{"compound": "Al", "space_group": "Fm-3m, #225", "system": "self-supporting film (orientation (111), thickness 0.46 nm), thickness 2 ML, temperature 300 K, current direction [1-21]", "method": "DFT-r2SCAN", "remark": "not checked against measurements", "ballistic conductance per width (Fermi level shifted by -0.2 eV) [G₀/nm]": 10.1, "ballistic conductance per width (Fermi level shifted by -0.1 eV) [G₀/nm]": 10.4, "ballistic conductance per width (Fermi level shifted by +0.1 eV) [G₀/nm]": 10.3, "ballistic conductance per width (Fermi level shifted by +0.2 eV) [G₀/nm]": 9.61}
{"compound": "IrAl", "space_group": "Pm-3m, #221", "system": "self-supporting film (orientation (110), thickness 1.91 nm), thickness 9 ML, temperature 300 K, current direction [1-10]", "method": "DFT-r2SCAN", "remark": "not checked against measurements", "ballistic conductance per width [G₀/nm]": 6.48, "ballistic conductance per cross-sectional area [×10¹⁵ S/m²]": 0.263, "ratio to the bulk's ballistic conductance per area": 0.860, "ratio to the bulk's conductivity (at the same constant relaxation time)": 0.794}
{"compound": "Rh", "space_group": "Fm-3m", "system": "free-standing 2.28 nm thick (100) film, 12 atomic layers, 300 K, current along [001]", "method": "DFT-r2SCAN", "remark": "not checked against measurements", "ballistic conductance per width [G₀/nm]": 54.8, "ballistic conductance per cross-sectional area [×10¹⁵ S/m²]": 1.86, "ratio to the bulk's ballistic conductance per area": 0.782, "ratio to the bulk's conductivity (at the same constant relaxation time)": 0.605}
{"compound": "Ir", "space_group": "Fm-3m, #225", "system": "self-supporting film (orientation (100), thickness 1.16 nm), 6-atomic-layer slab, ordered F adsorption on the top side at a coverage of 6.7 × 10¹⁴ atoms/cm², conduction along [001] at 300 K", "method": "PBEsol on rescaled r2SCAN geometries", "remark": "not checked against measurements", "ballistic conductance per width (Fermi level shifted by -0.2 eV) [G₀/nm]": 21.5, "ballistic conductance per width (Fermi level shifted by -0.1 eV) [G₀/nm]": 19.9, "ballistic conductance per width (Fermi level shifted by +0.1 eV) [G₀/nm]": 19.3, "ballistic conductance per width (Fermi level shifted by +0.2 eV) [G₀/nm]": 18.3}